α-cristobalite SiO2(101) with 4.9 single silanols per nm², reaction O-Ni(C5H5)* + N2H4 → O-Ni(NHNH2)* + CpH (co-reactant's ligand exchange; following O-H* + NiCp2 → O-Ni(C5H5)* + CpH; the grafted Ni is bonded to one O of the surface), 1.63 nm² cell; r²SCAN+rVV10 (remark: not checked against measurements); adsorption energy before reaction (negative if bound): -1.26 eV; E(separated products) − E(separated reactants): 0.51 eV; pre-desorption reaction energy, from separated reactants to adsorbed products: 0.25 eV; E_des of the gaseous product: 0.26 eV
a Si vacancy near the interface of pseudomorphic Si0.5Ge0.5 on Si(001), 4.8 Å into the Si from interface 1, at a site bonded to 4 Si, Fermi level at the VBM of Si0.5Ge0.5, against Si; HISS (remark: one site in one model; not checked against measurements); formation energy of the +1 charge state: 4.91 eV; formation energy of the 0 charge state: 4.87 eV; formation energy of the -1 charge state: 5.23 eV; formation energy of the -2 charge state: 5.85 eV
tetragonal strontium titanate [I4/mcm], strontium-site sodium, charge -1, atom: O with 2 Ti at 1.92 to 1.95 Å, 1 Na at 2.71 Å and 3 Sr at 2.73 to 2.84 Å, 2.7 Å from the defect; r²SCAN ΔSCF (remark: such values missed their lab check); O 1s XPS chemical shift vs. the equivalent site in the defect-free crystal: 0.03 eV; O 1s core-level binding energy shift relative to the average over O sites in the perfect crystal: 0.03 eV; initial-state term of ΔEB(O 1s) (defective minus perfect crystal, same site): 0.06 eV; final-state contribution to the O 1s core-level shift relative to the same site in the perfect crystal: -0.03 eV
β-silicon nitride, pair made of a silicon-on-nitrogen antisite and silicon-site hafnium, ground-state configuration in each charge state; r²SCAN (remark: the supercell may bias an open shell's anisotropy; not checked against measurements); lowest eigenvalue of the elastic dipole tensor in charge state -2, with the Fermi level at the VBM (positive for lattice expansion): 14.1 eV; intermediate principal value of the elastic dipole tensor (positive = expansive) for charge state -2, Fermi level at the VBM: 19.0 eV; largest principal elastic dipole component, q = -2, Fermi level referenced to and set at the VBM (positive sign for lattice dilation): 37.1 eV
amorphous 2:1:3 indium-gallium-zinc oxide, metal atom (of those within 4 Å) whose 1s level changes most at an O vacancy (charge +2); r²SCAN (remark: such values missed their lab check; a learned potential made the glass; some sites include a lasting rearrangement of the glass); mean absolute ⁶⁷Zn quadrupolar coupling constant C_Q over 17 sites where that atom is Zn: 33.8 MHz; unsigned ⁶⁷Zn QCC (C_Q), min. over 17 Zn sites: 15.9 MHz; ⁶⁷Zn C_Q magnitude (max of 17 Zn sites): 58.3 MHz; 1σ dispersion in the magnitude of C_Q (e²qQ/h) for ⁶⁷Zn over 17 zinc sites: 13.9 MHz; size of the quadrupole coupling C_Q of ⁶⁷Zn, mean over the 5 sites where it's bonded to 3 O: 49.0 MHz; size of the quadrupole coupling C_Q of ⁶⁷Zn, mean over the 11 sites where it's bonded to 4 O: 28.6 MHz
4H-silicon carbide, pair made of silicon-site scandium and carbon-site oxygen, 4H polytype, charge 0, spin 1/2, on the hexagonal site of C and the quasi-cubic site of Si, about C1 symmetry, nucleus: O with 2 Si at 1.73 Å and 1 Sc at 2.05 Å, part of the defect, 2.54 Å from the atom with the most spin; PBEsol on HSE06 geometries; a_iso(¹⁷O): -95.7 MHz; uniaxial hyperfine constant b of the oxygen-17 nucleus (A∥ = a + 2b): -9.78 MHz; e²qQ/h for ¹⁷O: -4.90 MHz; ∫(ρ↑ − ρ↓) dV over the atom's Voronoi cell: 0.095 electrons
freestanding Hf0.5Zr0.5O2 membrane with (112) faces and 8 cation layers, derived from the tetragonal P42/nmc polymorph, bare slab biaxially strained by +3%, Hf and Zr on alternating cation planes, indices based on a 3.6 × 3.6 × 5.2 Å unit cell; r²SCAN+rVV10 (remark: not checked against measurements; it may have no barrier to the lower form; only metastable); magnitude of the in-plane cation off-centering relative to the anions at the slab center: 0.057 angstrom
zirconium nitride [Fm-3m], (110) biaxial tension, equal in-plane strains, zero out-of-plane normal stress; r²SCAN; average biaxial true stress at 0.8% equibiaxial strain: 3.91 GPa; average biaxial true stress at 2% equibiaxial strain: 9.34 GPa; average biaxial true stress at 4% equibiaxial strain: 17.8 GPa; average biaxial true stress at 6% equibiaxial strain: 25.3 GPa; average biaxial true stress at 8% equibiaxial strain: 31.5 GPa
zinc-blende ZnS(110), with one H2S for each top Zn, a third of them split into SH and H, recoil ejection of Zn(SH) from the surface, Zn(SH) launched as a whole with 10.83 eV along the outward normal, its Zn having 3 bonds to surface S and lying 2.71 Å below the outermost atom, 1.22 nm² surface cell, T = 0 K, single trajectory; r²SCAN molecular dynamics; upward displacement of the Zn(SH) after 92.92 fs: 3.50 angstrom; upward displacement of the Zn(SH) after 112.72 fs: 4.03 angstrom; upward displacement of the Zn(SH) after 134.72 fs: 4.52 angstrom; upward displacement of the Zn(SH) after 161.12 fs: 5.03 angstrom; upward displacement of the Zn(SH) after 191.92 fs: 5.53 angstrom; upward displacement of the Zn(SH) after 229.32 fs: 6.02 angstrom
pristine Al(111) after an uptake of 4.8 Br atoms nm⁻², recoil ejection of Br from the surface, kick along the outward normal to the Br atom, which has 1 Br-Al bond to the surface and is outermost, 0.83 nm² cell at 0 K, one trajectory after a recoil of 3.912 eV, the departing fragment being the kicked atoms with any ligands that hung on them, less any that have broken away; r²SCAN molecular dynamics; Δz of the departing fragment at 16.99 fs: 0.52 angstrom; Δz of the departing fragment at 36.05 fs: 1.05 angstrom; Δz of the departing fragment at 57.65 fs: 1.56 angstrom; Δz of the departing fragment at 81.03 fs: 2.02 angstrom; Δz of the departing fragment at 108.3 fs: 2.50 angstrom; Δz of the departing fragment at 143.36 fs: 3.01 angstrom
transition state of the gas-phase protolysis Pt(CH3)2CpCl + HCl → Pt(CH3)CpCl2 + CH4, spin multiplicity 1, reaction step 1/2; ωB97X-D3(BJ); d(Pt–C) for the bond broken by the reaction: 2.28 angstrom; Pt–C Mayer BO (bond cleaved in the reaction): 0.53; d(H–Cl) for the bond broken by the reaction: 1.93 angstrom; H–Cl Mayer BO (bond cleaved in the reaction): 0.34; separation of the platinum and chlorine atoms between which the reaction forms a bond: 3.42 angstrom; Mayer bond order (MBO) of the Pt–Cl bond created during the reaction: 0.14
sinoite (disilicon dinitride oxide), pair made of silicon-site aluminum and silicon-site aluminum, charge +1, spin 3/2, about C1 symmetry, nucleus: N with 2 Si at 1.77 to 1.78 Å and 1 Al at 1.89 Å, 2.91 Å from the atom with the most spin; HSE06; principal component of A(¹⁴N) with the smallest absolute value: -4.07 MHz; ¹⁴N HFC principal value Aii (second largest in magnitude): -4.23 MHz; largest-magnitude principal component of the nitrogen-14 hyperfine interaction: 31.4 MHz; core spin-polarisation contribution to the ¹⁴N Fermi contact term: -11.7 MHz
bare θ-TaN(0001), ending in Ta, surface Ta atom (bonded to H and 3 N, and to C and Si of the adsorbate; 0.1 Å above the adsorbate-free surface's top heavy atom) beside reacted SiMe3(NMe2) (split into C4H12NSi (on Ta), CH2 (on Ta) and H (on Ta)), coverage 1.12 × 10¹⁴ cm⁻²; r²SCAN ΔSCF on r²SCAN+rVV10 geometries (remark: its lab check passed, but had no case like this; the surface is metastable, as it has a lower form; other products may be lower); Ta 4f7/2 CLS relative to the substrate component: -0.82 eV; initial-state Ta 4f7/2 chemical shift referenced to the substrate signal: -0.42 eV; Ta 4f7/2 core-level shift from the substrate line (final-state part only): -0.40 eV
a-Al2O3/a-In3GaZn2O8 stack, O vacancy (charge +2; 6.8 Å into the amorphous In3GaZn2O8 from the interface; nearest its centre are O at 1.7 Å, Zn at 2.2 Å and Zn at 2.4 Å) in a stack; PBEsol on HSE06 geometries (remark: atoms' shifts narrowly missed their lab check; one small model of the interface; includes a wider rearrangement of the stack; an unsure alignment); defect-induced initial-state O 1s CLS of a single atom at 3.4 Å from the centre of the defect: 0.54 eV; defect-induced initial-state In 3d CLS of a single atom at 3.6 Å from the centre of the defect: 0.14 eV; defect-induced initial-state Zn 2p CLS of a single atom at 3.7 Å from the centre of the defect: 0.28 eV; defect-induced initial-state O 1s CLS of a single atom at 3.7 Å from the centre of the defect: 0.47 eV; defect-induced initial-state Ga 2p CLS of a single atom at 3.7 Å from the centre of the defect: 0.32 eV
rutile tin dioxide, pair made of tin-site aluminum and tin-site aluminum, charge -1, spin 1/2, about Cs symmetry, nucleus: Sn with 6 O at 2.05 to 2.10 Å, 4.69 Å from the atom with the most spin, mean of 2 alike; HSE06 (remark: the isotropic part lacks core polarization); Fermi contact term of the ¹¹⁹Sn hyperfine interaction: 12.5 MHz; A_dip(¹¹⁹Sn) (A∥ = A_iso + 2A_dip): -1.18 MHz
gaseous Ir(CH3CH2O)F5; r²SCAN-D4//ωB97X-D3(BJ) (remark: the doublet is spin-contaminated, so the true gap may be twice this; strong spin-orbit coupling is left out); energy of the S = 1/2 state relative to the S = 3/2 state: 38.4 kJ mol⁻¹
amorphous In-Ga-Zn oxide (In:Ga:Zn = 3:2:1), O atom (bonded to 3 In and 1 Ga at 1.87 to 2.31 Å), defect-free, quenched sample 5; r²SCAN with semicore states (remark: such values missed their lab check; a learned potential made the glass; the sign means little, as η is near 1); ¹⁷O quadrupolar coupling constant C_Q: -1.93 MHz
HCOOH(a) → HCO(a) + OH(a) on Ir(211) precovered with 1.8 × 10¹⁴ CH2CHCH2/cm², slab area 1.09 × 10⁻¹⁴ cm² per cell; rev-vdW-DF2 (remark: this method missed its lab check on clean surfaces' barriers); activation energy from the adsorbed reactant: 0.50 eV; reverse activation barrier from the separately adsorbed products: 1.23 eV; ΔEa,app (covered − clean), with gas-phase reference states: 0.04 eV
SiCl4_ad on the CoSi(100) facet terminated by both Co and Si and already bearing CH2CHCH2 at a surface density of 3.4 nm⁻², slab area 1.17 × 10⁻¹⁴ cm² per cell; r²SCAN+rVV10//rev-vdW-DF2 (remark: the same calculation in rev-vdW-DF2 missed its lab check on clean surfaces; the slab's lower magnetic state isn't used; it binds differently on the clean surface); ΔΔE_ads vs. clean surface (positive = weaker binding): 0.31 eV
Y- and Mo-codoped o-HfO2 (Pca2₁), Y at 12.5% and Mo at 6.25% of the cation sublattice, unstressed, one Hf26Y4Mo2O64 special quasi-random structure, single-domain, long axis labelled 1, positive 3 along the polarization relative to the fluorite parent phase; HSE06 (remark: not checked against measurements); piezoelectric modulus e33: -1.65 C/m2; piezoelectric modulus e31: -2.62 C/m2; piezoelectric modulus e32: -1.60 C/m2; piezoelectric modulus e15: -0.42 C/m2; piezoelectric modulus e24: 0.46 C/m2
surface reaction SiH2I2* → SiHI2* + H* over NiSi(111) (Ni/Si termination) at an iPr-amd coverage of 1.3 per nm², 1.54 nm² cell, iPr-amd: N,N'-diisopropylacetamidinate; harmonic transition-state theory on r²SCAN+rVV10//rev-vdW-DF2 (remark: the same calculation in rev-vdW-DF2 missed its lab check on clean surfaces' barriers; any barrier to entering the layer is left out); log10 γ (reaction probability per gas-phase collision with the surface, no blocking by the layer, 300 °C): 0.0
NH3 on EtCp-precovered Mo(110) (2.3 EtCp/nm²), slab area 1.75 × 10⁻¹⁴ cm² per cell; optB88-vdW//rev-vdW-DF2 (remark: the same calculation in rev-vdW-DF2 missed its lab check on clean surfaces; the clean surface's cell may differ in width); ΔΔE_ads vs. clean surface (positive = weaker binding): 0.54 eV
wurtzite AlN with 8.33% Y on the cation sublattice, (0001) film, equibiaxial strain -1%, one SQS realization (Al44Y4N48), lowest unconstrained path found for polarization switching in 48 f.u.; r²SCAN+rVV10; volume per cation site at the transition state: 22.00 Å^3; c/a ratio in the transition-state geometry: 1.650; computed E_gap (at the transition state): 3.82 eV
amorphous In-Ga-Zn oxide (In:Ga:Zn = 1:1:4), Ga atom (neighbours O at 1.83, 1.84, 1.84 and 1.87 Å; nearest metal Zn at 3.07 Å), defect-free, quenched sample 5; LAK ΔSCF on r²SCAN geometries (remark: not checked against measurements; a learned potential made the glass); Ga 2p BE shift vs. mean Ga BE of the defect-free film: 0.18 eV
the aqueous conversion of [Ag(C2H4NO2)2]⁻ (distorted T-shaped, singlet, ligand bound by 2 amine N and 1 carboxyl O) to [Ag(C2H4NO2)2]⁻ (seesaw, singlet, ligand bound by 2 amine N and 2 carboxyl O), ligand, in any protonation state: glycinate; r²SCAN-D4/SMD//B3LYP-D4 with no outer waters (remark: not checked against measurements); ΔG° at 25 °C: 1.9 kJ mol⁻¹
monoclinic gallium oxide, pair made of gallium-site titanium and gallium-site beryllium, charge +1, spin 1/2, on the Ga site with 4 O at a mean 1.84 Å and the Ga site with 6 O at a mean 2.00 Å, about Cs symmetry, nucleus: Ti with 6 O at 1.87 to 2.10 Å, part of the defect, 3.51 Å from the atom with the most spin; DD-PBE0 on HSE06 geometries; ∫(ρ↑ − ρ↓) dV over the atom's Voronoi cell: -0.001 electrons
amorphous 3:1:1 indium-gallium-zinc oxide, O atom (bonded to 2 In and 1 Ga; 2.59 Å from the defect) at interstitial H (charge -1; as H on metal; nearest metals In at 1.8 Å, In at 2.3 Å, In at 2.7 Å, In at 3.0 Å and Ga at 3.2 Å); HSE06 on r²SCAN geometries (remark: such values missed their lab check; a learned potential made the glass; usually not the lowest form at this charge); ¹⁷O quadrupolar coupling constant C_Q: 5.55 MHz
gaseous TiCp(OH)2, name: (cyclopentadienyl)dihydroxotitanium; G0W0@ωB97X-D3(BJ)//ωB97X-D3(BJ) (remark: not checked against measurements); ionization energy of occupied level 7, counted from the highest, degenerate levels grouped: 13.4 eV; ionization energy of occupied level 8, counted from the highest, degenerate levels grouped: 13.5 eV; ionization energy of occupied level 9, counted from the highest, degenerate levels grouped: 14.0 eV; ionization energy of occupied level 10, counted from the highest, degenerate levels grouped: 16.0 eV; ionization energy of occupied level 11, counted from the highest, degenerate levels grouped: 17.8 eV; ionization energy of occupied level 12, counted from the highest, degenerate levels grouped: 18.2 eV
molybdenum monocarbide [P-6m2], nickel impurity atoms dissolved, Δμi ≤ 0 and vacancy E_f ≥ 0 as the only bounds on the rich limits, no limits from other compounds; RPBE on r²SCAN geometries (remark: not checked against measurements); equilibrium interstitial diffusion activation energy Q in the Mo-rich limit, measured from its lowest-energy site: 4.54 eV; equilibrium interstitial diffusion activation energy Q in the C-rich limit, measured from its lowest-energy site: 4.91 eV
fluorinated ZnO(10-10) (wurtzite) with F at 11.9 per nm², surface Zn atom (bonded to 2 F and O, and to Cl of the adsorbate; 1.3 Å below the adsorbate-free surface's top heavy atom) beside reacted BCl3 (split into BCl2 (on O) and Cl (on Zn)), coverage 0.75 × 10¹⁴ cm⁻²; r²SCAN ΔSCF on r²SCAN+rVV10 geometries (remark: its lab check passed, but had no case like this; the surface is metastable, as it has a lower form; other products may be lower); Zn 2p3/2 CLS relative to the substrate component: 0.70 eV; initial-state Zn 2p3/2 chemical shift referenced to the substrate signal: -0.09 eV; Zn 2p3/2 core-level shift from the substrate line (final-state part only): 0.79 eV
(-111)-oriented monoclinic HfO2 after surface hydroxylation (2.3 × 10¹⁴ terminal and 2.3 × 10¹⁴ bridging OH groups/cm²), N atom (in C12H30HfN3; bonded to 2 C and Hf) of the adsorbed product of the step O-H* + Hf(NEt2)4 → O-Hf(NEt2)3* + HNEt2, coverage 0.76 × 10¹⁴ cm⁻²; r²SCAN ΔSCF on r²SCAN+rVV10 geometries (remark: not checked against measurements; the product may have lower forms); N 1s CLS referenced to N bonded to 2 C and Hf in free Hf(NEt2)4 molecule: -0.16 eV; initial-state part of the N 1s shift (relative to N bonded to 2 C and Hf in gaseous Hf(NEt2)4): 0.63 eV
gaseous ScCp2H, name: bis(cyclopentadienyl)hydridoscandium; ωB97X-D3(BJ); E_ZPE: 4.776 eV